Calculated properties

| Formula | Case | Theory | Remark | Result |
|---|---|---|---|---|
| non-crystalline Ga-Zn oxide of metal composition Ga:Zn = 1:1 | O atom (bonded to 2 Ga and 2 Zn; to 2 Ga and 1 Zn without the defect; 2.44 Å from the defect) at an O vacancy holding two H (charge +2; as one H on metal and a hydroxyl; the missing O was bonded to 2 Ga and 1 Zn; nearest metals Ga at 1.7 Å, Ga at 1.9 Å, Zn at 2.3 Å, Zn at 2.7 Å and Ga at 3.4 Å) | r²SCAN | such values missed their lab check; a learned potential made the glass | quadrupole coupling C_Q of ¹⁷O -2.49 MHz; field-gradient asymmetry η 0.84 |
| amorphous In-Ga oxide (In:Ga = 2:1) | O atom (bonded to 3 Ga at 1.83 to 1.93 Å), defect-free, quenched sample 3 | r2SCAN with semicore states | such values missed their lab check; a learned potential made the glass | quadrupole coupling C_Q of ¹⁷O 6.95 MHz |
| non-crystalline In-Zn oxide of metal composition In:Zn = 5:1 | O atom (bonded to 3 In; 3.84 Å from the defect) at interstitial H (charge +1; as a hydroxyl; nearest metals In at 2.6 Å, In at 2.7 Å, In at 2.8 Å, In at 2.9 Å and In at 3.0 Å) | LAK on r2SCAN geometries | such values missed their lab check; a learned potential made the glass | quadrupole coupling C_Q of ¹⁷O -2.64 MHz |
| non-crystalline In-Zn oxide of metal composition In:Zn = 2:1 | O atom (bonded to 3 In and 1 Zn; 3.92 Å from the defect) at interstitial H (charge +1; as a hydroxyl; nearest metals Zn at 2.4 Å, In at 2.6 Å, In at 2.7 Å, In at 2.7 Å and Zn at 3.0 Å) | LAK on r2SCAN geometries | such values missed their lab check; a learned potential made the glass; includes a lasting rearrangement of the glass | quadrupole coupling C_Q of ¹⁷O 2.14 MHz |
| amorphous oxide with a metal composition of In:Ga:Zn = 4:1:1 | O atom (bonded to 2 In and 1 Zn at 1.94 to 2.13 Å), pristine structure from quench run 5 | r2SCAN with semicore states | such values missed their lab check; a learned potential made the glass; the sign means little, as η is near 1 | quadrupole coupling C_Q of ¹⁷O 4.82 MHz |
| non-crystalline Ga-Zn oxide of metal composition Ga:Zn = 1:2 | O atom (bonded to 1 Ga and 2 Zn; 3.94 Å from the defect) at an O vacancy holding two H (charge 0; as two H on metals; the missing O was bonded to 1 Ga and 3 Zn; nearest metals Ga at 1.8 Å, Zn at 2.1 Å, Zn at 2.2 Å, Zn at 3.1 Å and Zn at 3.2 Å) | LAK on r2SCAN geometries | such values missed their lab check; a learned potential made the glass; includes a lasting rearrangement of the glass | quadrupole coupling C_Q of ¹⁷O 3.74 MHz |
| amorphous Ga-Zn oxide (Ga:Zn = 2:1) | O atom (bonded to 2 Ga and 1 Zn; 2.88 Å from the defect) at an O vacancy (charge 0; the missing O was bonded to 2 Ga and 1 Zn; nearest metals Ga at 1.5 Å, Ga at 1.6 Å, Zn at 1.6 Å, Zn at 3.7 Å and Ga at 3.8 Å) | LAK on r2SCAN geometries | such values missed their lab check; a learned potential made the glass | quadrupole coupling C_Q of ¹⁷O 5.64 MHz |
| non-crystalline Ga-Zn oxide of metal composition Ga:Zn = 5:1 | O atom (bonded to 3 Ga; 3.70 Å from the defect) at an O vacancy with one H 3.9 Å away (charge +1; as H on metal; the missing O was bonded to 3 Ga; the metals nearest to the vacant site are Ga at 1.8 Å, Ga at 2.1 Å, Ga at 2.4 Å, Ga at 2.9 Å and Ga at 3.2 Å) | HSE06 on r2SCAN geometries | such values missed their lab check; a learned potential made the glass | quadrupole coupling C_Q of ¹⁷O 6.56 MHz |